DFT results

compound & symmetry & system & functional & electron affinity (EA) [eV] \\
\hline
ordered GaSb0.75As0.25(210) surface & P-43m, #215 & top layer Ga, then SbAs, from the bulk band edges & DFT-HSE06 & 4.22 \\